- Zn3InO4 [I-42m]: PBEsol (remark: without LO-TO splitting) maximum zone-center phonon frequency (no LO-TO splitting) 466 cm⁻¹
- CsKPdH<sub>2</sub> [R3m, no. 160]: N12 (remark: without LO-TO splitting) maximum zone-center phonon frequency (no LO-TO splitting) 1717 cm⁻¹
- CaLu2SbN [P4/mmm]: PET-MAD-S 1.6 (machine-learned potential) (remark: without LO-TO splitting) maximum zone-center phonon frequency (no LO-TO splitting) 389 cm⁻¹
- MgCdZn2Se4 [Pmm2]: PET-OMat-S (machine-learned potential) (remark: without LO-TO splitting) maximum zone-center phonon frequency (no LO-TO splitting) 308 cm⁻¹
- Si<sub>5</sub>GeSn<sub>4</sub> [I-4m2, no. 119]: HSE06 (remark: without LO-TO splitting) maximum zone-center phonon frequency (no LO-TO splitting) 376 cm⁻¹
- SrGeP2O8 [C2/m], +0.5% uniaxial strain along [010]: PBEsol (remark: without LO-TO splitting) maximum zone-center phonon frequency (no LO-TO splitting) 1178 cm⁻¹
- MgHgZn2Te4 [R3m]: r2SCAN (remark: without LO-TO splitting) maximum zone-center phonon frequency (no LO-TO splitting) 272 cm⁻¹
- ZrAl<sub>2</sub> [P6/mmm, no. 191]: HSE06 (remark: without LO-TO splitting) maximum zone-center phonon frequency (no LO-TO splitting) 415 cm⁻¹
- CdIn<sub>2</sub>O<sub>4</sub> [P-42m, no. 111]: HSE06 (remark: without LO-TO splitting) maximum zone-center phonon frequency (no LO-TO splitting) 628 cm⁻¹
- HfTe2S [P21/m]: rVV10 (remark: without LO-TO splitting) maximum zone-center phonon frequency (no LO-TO splitting) 274 cm⁻¹
- Ga<sub>2</sub>AlP<sub>2</sub>As [P-3m1, no. 164]: GFN1-xTB (tight binding) (remark: without LO-TO splitting) maximum zone-center phonon frequency (no LO-TO splitting) 234 cm⁻¹
- CdSn<sub>3</sub>Se<sub>4</sub> [P4/mmm, no. 123]: PBEsol (remark: without LO-TO splitting) maximum zone-center phonon frequency (no LO-TO splitting) 147 cm⁻¹
- HgZn2SeTe2 [P3m1]: PBEsol (remark: without LO-TO splitting) maximum zone-center phonon frequency (no LO-TO splitting) 212 cm⁻¹
- AcScTeO<sub>6</sub> [P312, no. 149], +2% uniaxial strain along [0001], other dimensions held: PBEsol (remark: without LO-TO splitting) maximum zone-center phonon frequency (no LO-TO splitting) 666 cm⁻¹
- Ta<sub>2</sub>Mo [P-3m1, no. 164]: HSE06 (remark: without LO-TO splitting) maximum zone-center phonon frequency (no LO-TO splitting) 218 cm⁻¹
- AgBiF<sub>4</sub> [P4/mmm, no. 123]: PBEsol+D4 (remark: without LO-TO splitting) maximum zone-center phonon frequency (no LO-TO splitting) 366 cm⁻¹